With DFT-r2SCAN, we obtain for Hf$_5$N$_5$O$_2$ (space group C2/m, #12) (remark: doubtful: it includes the strain energy of another functional's geometry) a formation energy of -2.32 eV per atom.